{"compound": "Lu2Sc3In2N7", "space_group": "R3m, #160", "method": "MACE-MPA-0 (machine-learned potential)", "shear modulus (Hill average) [GPa]": 124.6, "Young's modulus (Hill average) [GPa]": 304.3, "elastic constant C11 [GPa]": 390.3, "elastic constant C12 [GPa]": 109.6, "elastic constant C13 [GPa]": 84.42, "elastic constant C33 [GPa]": 314.6}
{"compound": "SnSi7", "space_group": "I-42m, #121", "system": "-1% (001) biaxial strain", "method": "rev-vdW-DF2", "energy relative to the unstrained cell [meV/atom]": 2.086, "mean in-plane stress, positive in tension [GPa]": -1.504}
{"compound": "YVSe4", "space_group": "I41/a, #88", "method": "PET-OMAD-S (machine-learned potential)", "volume [Å³ per atom]": 24.1}
{"compound": "Ta2WMo2C5", "space_group": "P3m1, #156", "method": "optPBE-vdW", "energy of formation [eV per atom]": -0.23}
{"compound": "Ti3S2Se3Te", "space_group": "P3m1, #156", "system": "under +5.4% shear between [11-20] and [1-100]", "method": "r2SCAN+rVV10", "mean distance to the nearest neighbour [Å]": 2.493, "shortest distance from Ti to its first shell of neighbours [Å]": 2.406, "longest distance from Ti to its first shell of neighbours [Å]": 2.799}
{"compound": "cubic spinel Ge3N4", "system": "at p = 10 GPa", "method": "HSE06", "calculated smallest direct gap [eV]": 3.654}
{"compound": "Mg5ZnO6", "space_group": "P-3m1", "method": "DSH", "calculated smallest direct gap [eV]": 7.016}
{"compound": "Cd4S3O", "space_group": "Cm, #8", "method": "PET-OMAD-S (machine-learned potential)", "elastic Debye temperature [K]": 207.3}
{"compound": "La2Ag3Ga", "space_group": "Cm, #8", "method": "AM05", "remark": "doubtful: it includes the strain energy of another functional's geometry", "energy of formation [eV per atom]": -0.38}
{"compound": "ZrTiTe6", "space_group": "Pm, #6", "method": "HISS", "calculated band gap [eV]": 0.00}
{"compound": "ZnTaVO6", "space_group": "P1, #1", "system": "+2% (001) biaxial strain", "method": "PBEsol", "volume [Å³ per atom]": 14.7}
{"compound": "CaHOF", "space_group": "R3m", "method": "DD-r2SCANH", "calculated smallest direct gap [eV]": 9.696}